Sc2Ru3Fe3C2 [P-4m2] by PBE → density 7.763 g/cm³, average nearest-neighbor distance 2.128 Å, lattice parameter a 3.977 Å, cell length c 7.908 Å, average Fe-site bond length (2 nearest neighbors) 1.960 Å
Nb2S3Se [P3m1] by PBE+D3(BJ) → density 5.164 g/cm³, average nearest-neighbor distance 2.485 Å, lattice parameter a 3.332 Å, cell length c 12.07 Å, average Nb-site bond length (6 nearest neighbors) 2.497 Å
Hf5As5O2 [C2/m] by PBEsol → density 10.75 g/cm³, average nearest-neighbor distance 2.379 Å, lattice parameter a 12.27 Å, b lattice parameter 3.451 Å, cell length c 9.635 Å, lattice angle β of the conventional cell 100.2 deg
Mg2Ni [C2/m], at 20 GPa by PBE → density 3.889 g/cm³, average nearest-neighbor distance 2.458 Å, minimum distance from Ni to any other atom 2.458 Å; vs observed: Mg2Ni (Mg2Ni type, P6222) at ambient pressure: density = 3.46 g/cm³
Ba2SI2 [Ibam] by PBE → density 4.054 g/cm³, average nearest-neighbor distance 3.205 Å, lattice parameter a 8.693 Å, b lattice parameter 13.48 Å, cell length c 7.836 Å, average S-site bond length (4 nearest neighbors) 2.986 Å
ScGaAlN3 [P3m1] by PBEsol → density 5.266 g/cm³, average nearest-neighbor distance 2.106 Å, lattice parameter a 3.023 Å, cell length c 7.320 Å, average Ga-site bond length (6 nearest neighbors) 2.126 Å
Ta3NbCo8 [R3m], alternating spin-up and spin-down (11-20) planes by PBE → density 12.13 g/cm³, average nearest-neighbor distance 2.500 Å
cubic PbTiO3 by PBE → density 8.082 g/cm³, average nearest-neighbor distance 2.146 Å, lattice parameter a 3.964 Å, average Pb-site bond length (12 nearest neighbors) 2.803 Å; vs observed: a = 3.961 Å (cubic perovskite); PbTiO3 (P4mm): density = 7.94 g/cm³
MoZr5N6 [P-6m2] by r2SCAN → density 7.524 g/cm³, average nearest-neighbor distance 2.255 Å, lattice parameter a 3.132 Å, cell length c 16.52 Å, average Mo-site bond length (6 nearest neighbors) 2.214 Å
ZnTlGe [P6_3mc] by PBEsol → density 7.815 g/cm³, average nearest-neighbor distance 2.600 Å, lattice parameter a 4.215 Å, cell length c 9.456 Å, average Zn-site bond length (9 nearest neighbors) 3.083 Å
Ca2TiSnO6 [R3m] by PBE → density 4.465 g/cm³, average nearest-neighbor distance 2.054 Å, lattice parameter a 5.612 Å, cell length c 14.02 Å
Ga3InN4 [Cmmm] by LDA → density 7.941 g/cm³, average nearest-neighbor distance 2.114 Å, lattice parameter a 6.087 Å, b lattice parameter 8.593 Å, cell length c 3.038 Å, average Ga-site bond length (6 nearest neighbors) 2.127 Å